Crystal; Symmetry; Case; Method; Remark; Result
amorphous In-Ga-Zn oxide (In:Ga:Zn = 5:1:6); -; "O atom (bonded to 3 In and 1 Zn; 3.77 Å from the defect) at interstitial H (charge -1; as H on metal; nearest metals Zn at 1.7 Å, Zn at 1.8 Å, Zn at 2.7 Å, Zn at 3.1 Å and Zn at 3.2 Å)"; HSE06 on r2SCAN geometries; "such values missed their lab check; a learned potential made the glass; usually not the lowest form at this charge; the sign means little, as η is near 1"; ¹⁷O quadrupolar coupling constant C_Q 1.70 MHz
polar o-HfO2 co-doped on the cation sublattice with La (6.25%) and Nb (6.25%); -; stress-free, one quasi-random Hf28La2Nb2O64 cell, uniform polarization reversal with oxygen crossing the cation planes, through Pbcm; r2SCAN meta-GGA; "the same calculation in r2SCAN+rVV10 missed its lab check; real films switch at far lower fields"; "intrinsic coercive field from max. dE/dP along the path, forward switching 18.1 MV/cm; backward intrinsic coercive field (maximum-slope estimate from the switching path) 17.0 MV/cm"
[Ru(C3H4N2)2(H2O)4]³⁺ dissolved in water; -; "octahedral, doublet, ligand bound by 2 ring N, protonated at ring N ×2; ligand, in any protonation state: pyrazole"; ωB97M-V/SMD//B3LYP-D4 with no outer waters; -; "q_IAO(Ru) 1.32 e; mean intrinsic atomic orbital charge per pyrazole ligand 0.39 e; average intrinsic atomic orbital (IAO) charge per coordinated water molecule 0.22 e; most positive H atomic charge (IAO) 0.451 e; Ru spin population 0.88"
Ti2N; No. 136; solute Ru atoms, rich limits set by the pure elements or spontaneous vacancies, ignoring other compounds; PBEsol on r2SCAN geometries; the same calculation in r2SCAN missed its lab check; "equilibrium activation energy for diffusion by the Ti vacancy mechanism, relative to its most stable site (Ti-rich limit) 6.55 eV; equilibrium activation energy for diffusion by the Ti vacancy mechanism, relative to its most stable site (N-rich limit) 4.34 eV"
amorphous Ga2O3; -; "Ga atom (neighbours O at 1.90, 1.93, 1.94, 1.94, 2.05 and 2.16 Å; nearest metal Ga at 2.99 Å; 4.32 Å from the defect) at an O vacancy (charge +1; the missing O was bonded to 3 Ga; nearest metals Ga at 1.9 Å, Ga at 2.3 Å, Ga at 2.9 Å, Ga at 3.2 Å and Ga at 3.5 Å)"; LAK on r2SCAN geometries; "a learned potential made the glass; this form is never the stable one in HSE06"; "s-channel spin population in the atom's projector augmented-wave sphere 0.001 electrons; l = 1 projected spin population in the atom's PAW augmentation sphere -0.001 electrons; on-site d spin population (PAW sphere) 0.001 electrons"
amorphous In-Ga-Zn-O (In:Ga:Zn = 1:2:1); -; "O vacancy (charge +1; the missing O was bonded to 1 In, 1 Ga and 1 Zn; nearest metals In at 1.9 Å, Zn at 2.0 Å, Ga at 2.7 Å, Zn at 3.4 Å and Ga at 3.5 Å)"; HSE06 on r2SCAN geometries; "not checked against measurements; a learned potential made the glass; it may ionize in a larger cell; this form is never the stable one in HSE06"; "rms EPR linewidth ΔB_rms (whole pattern, In, Ga and H hyperfine structure) 422.4 mT; root-mean-square width of the entire electron spin resonance spectrum arising from indium, gallium and hydrogen hyperfine interactions (neglecting the nucleus that broadens it most) 13.5 mT; spin delocalization (participation ratio, fraction of the ~170-atom cell) 0.035"
silylation channel of the gas-phase HfI4 + Si2H6 reaction leading to Hf(SiH3)I3 + SiH3I; -; -; transition-state theory with Eckart tunneling on PBE0-D3(BJ)//ωB97X-D3(BJ); not checked against measurements; "log₁₀ of the rate coefficient in cm³ molecule⁻¹ s⁻¹ at 100 °C in the high-pressure limit -31.4; log₁₀ of the rate coefficient in cm³ molecule⁻¹ s⁻¹ at 200 °C in the high-pressure limit -27.8; log₁₀ of the rate coefficient in cm³ molecule⁻¹ s⁻¹ at 300 °C in the high-pressure limit -25.5; log₁₀ of the rate coefficient in cm³ molecule⁻¹ s⁻¹ at 400 °C in the high-pressure limit -23.8"
Pd5MgP; No. 123; -; r2SCAN + Boltzmann transport; this method missed its lab check; "ρph along the a axis at 295 K 12.6 micro-ohm cm; phonon-limited electrical resistivity along c at 295 K 8.64 micro-ohm cm; direction-averaged phonon-limited resistivity at 295 K 10.9 micro-ohm cm"
the second transition state in the aqueous cleavage of the Si-O bond of Si(NH2)2(OH)-OSiH3 (a cluster model of silicon oxynitride) by H3PO4; -; "3 further explicit waters, etchant at 1 mol/L, associative path; at this point: 2 H transfers"; B3LYP-D4/C-PCM; -; "internuclear distance of the scissile Si–O bond to the leaving group 1.662 Å; imaginary-mode frequency νi (magnitude) 571 cm⁻¹"
substitutional Ga on one Si site 2.5 Å below the Si-terminated (112) surface of tetragonal MoSi2; -; -; rev-vdW-DF2; this method missed its lab check on pure metals; "formation energy of substitutional Ga at the Si site relative to GaH3(g) − 3/2 H2(g) and Si(s) -0.82 eV; energy of the impurity at this site relative to the same kind of site 4.4 Å deep (negative means more stable here) 0.06 eV"
single Al impurity atom in densified SiO2 glass; -; charge +1, Fermi level at mid-gap, mean over cells' lowest sites; r2SCAN+rVV10 on r2SCAN geometries; "not checked against measurements; the glass is a bond-switching model"; "dissolution energy relative to bulk Al 0.45 eV; solution energy referenced to the isolated Al atom -3.28 eV"
substrate-free film of 3 cation layers cut parallel to (11-20) from a wurtzite-type GaN crystal (P63mc); -; bare; r2SCAN+rVV10; this method missed its lab check; expansion (+) or contraction (−) of the 1–2 cation layer spacing relative to bulk (numbering starts at the outermost layer, both faces averaged) -10.1 %